PBEsol + Landauer transport run on Σ3 (112) symmetric tilt grain boundary about the [1-10] axis in CsCl-type NiAl, with Co substituting for Ni, 1.24 solute atoms per nm² (remark: the same calculation in r2SCAN missed its lab check on pure metals' clean boundaries; the solute hardly binds there; the solute's site lies off the boundary plane; the functionals differ widely on the added resistance; what a magnetic solute adds depends strongly on the functional; the functionals differ on the solute's moment; may not be converged; its magnetic state is unsure) finished: spin-up RA product = 0.635 fΩ m², spin-down channel area-specific resistance = 0.635 fΩ m²
LDA + Landauer transport run on Mn on the Co site at the Σ11 (113)[1-10] symmetric tilt grain boundary of fluorite-structured CoSi2, 2.13 solute atoms per nm² (remark: the same calculation in r2SCAN missed its lab check on pure metals' clean boundaries; the functionals differ widely on the added resistance; what a magnetic solute adds depends strongly on the functional; the functionals differ on the solute's moment; may not be converged) finished: spin-up RA product = 4.18 fΩ m², spin-down channel area-specific resistance = 3.61 fΩ m²
PBEsol + Landauer transport run on Mn at the Σ5 (310)[001] symmetric tilt grain boundary of Cu (fcc), substituting for Cu, 1.24 solute atoms per nm² (remark: the same calculation in r2SCAN missed its lab check on pure metals' clean boundaries; the functionals differ widely on the added resistance; what a magnetic solute adds depends strongly on the functional; may not be converged) finished: spin-up RA product = 0.304 fΩ m², spin-down channel area-specific resistance = 0.421 fΩ m²
r²SCAN + Landauer transport run on Σ41 (540)[001] symmetric tilt grain boundary in CsCl-type RuAl (remark: this method missed its lab check on pure metals' clean boundaries; a lower structure may exist; may depend on the cell's size) finished: spin-up RA product = 1.15 fΩ m², spin-down channel area-specific resistance = 1.10 fΩ m²